[scalar-relativistic Hartree-Fock] pair of neutral Re and Hg atoms in vacuum, for the lowest-energy unrestricted determinant found (remark: unlike r2SCAN's): N_α − N_β at R = 1.5 Å = 5, N_α − N_β at R = 1.6 Å = 7, N_α − N_β at R = 1.8 Å = 7, N_α − N_β at R = 2 Å = 7, N_α − N_β at R = 2.2 Å = 7
[scalar-relativistic PBE0] pair of neutral S and Zr atoms in vacuum, for the lowest-energy unrestricted determinant found (remark: unlike r2SCAN's): N_α − N_β at R = 1.8 Å = 0.00
[scalar-relativistic Hartree-Fock] pair of neutral Ca and Ga atoms in vacuum, for the lowest-energy unrestricted determinant found (remark: unlike r2SCAN's): N_α − N_β at R = 0.3 Å = 3, N_α − N_β at R = 1.1 Å = 3, N_α − N_β at R = 1.2 Å = 3, N_α − N_β at R = 1.3 Å = 3, N_α − N_β at R = 1.4 Å = 3, N_α − N_β at R = 1.5 Å = 3
[scalar-relativistic r2SCAN] pair of neutral B and I atoms in vacuum, for the lowest-energy unrestricted determinant found: N_α − N_β at R = 1.8 Å = 0.00, N_α − N_β at R = 2 Å = 0.00
[scalar-relativistic r2SCAN] an isolated pair of neutral P and Ba atoms, lowest electronic state found, spin-unrestricted: N_α − N_β at R = 2.4 Å = 1
[scalar-relativistic r2SCAN] an isolated pair of neutral Li and Sb atoms, lowest electronic state found, spin-unrestricted: N_α − N_β at R = 0.35 Å = 0.00, N_α − N_β at R = 0.4 Å = 0.00, N_α − N_β at R = 0.45 Å = 0.00, N_α − N_β at R = 0.5 Å = 0.00, N_α − N_β at R = 0.6 Å = 0.00, N_α − N_β at R = 0.7 Å = 0.00
[scalar-relativistic r2SCAN] an isolated pair of neutral Sc and Tl atoms, lowest electronic state found, spin-unrestricted: N_α − N_β at R = 0.3 Å = 2, N_α − N_β at R = 0.35 Å = 2, N_α − N_β at R = 0.4 Å = 2, N_α − N_β at R = 0.45 Å = 2, N_α − N_β at R = 0.5 Å = 2, N_α − N_β at R = 0.6 Å = 2
[scalar-relativistic r2SCAN] pair of neutral Al and Mo atoms in vacuum, for the lowest-energy unrestricted determinant found: N_α − N_β at R = 1.2 Å = 3, N_α − N_β at R = 1.3 Å = 3, N_α − N_β at R = 1.4 Å = 3, N_α − N_β at R = 1.5 Å = 3, N_α − N_β at R = 1.6 Å = 3, N_α − N_β at R = 1.8 Å = 3